Simulation summary

According to DFT-r2SCAN, Si at an Al site of the metastable coincidence interface joining the Al-terminated (001) face of θ-CuAl2 to the Ta-terminated (0001) face of WC-type TaN (one solute per 1.08 nm² of interface, lattice-matched at 3:15 surface cells with a 15° twist, mismatch strain of 0.1% and -3.7% taken up by TaN) (remark: not checked against measurements; an idealized interface, with no sites tried inside the TaN; the clean interface may be only metastable; the fracture surfaces are metastable; the host has moments that may be an artifact; the conductor would break within itself first) has a free-surface segregation energy from a substitutional site in bulk CuAl2 (negative if bound) (solute on the TaN fracture surface) of -1.18 eV.